Calculations on Ga5AlSb3P3 (space group Cm) with PBE+D3(BJ) (remark: doubtful: it includes the strain energy of another functional's geometry) yield an energy of mixing from Ga5AlSb6 and Ga5AlP6 in the Cm structure of 41.39 meV/atom.